Calculated properties

perturbation theory (r2SCAN) gives Sc₄C₃ (space group I4̄3d, cubic) a high-frequency dielectric constant used as input to AMSET of 16.2.
perturbation theory (r2SCAN) predicts that CuLiAs₂ (space group Pna2₁, orthorhombic) (temperature: 900, bands: hse06, carriers: electrons, doping: 19) has a high-frequency dielectric constant used as input to AMSET of 15.7.
perturbation theory (r2SCAN) predicts that SnAl₄In₄SiTe₈ (space group P4̄, tetragonal) (temperature: 600, bands: hse06, carriers: electrons, doping: 19) has a high-frequency dielectric constant used as input to AMSET of 9.3.
perturbation theory (r2SCAN) predicts that Tl2GeTe3 (space group P21/c) (temperature: 600, bands: hse06, carriers: holes, doping: 19) has a high-frequency dielectric constant used as input to AMSET of 15.7.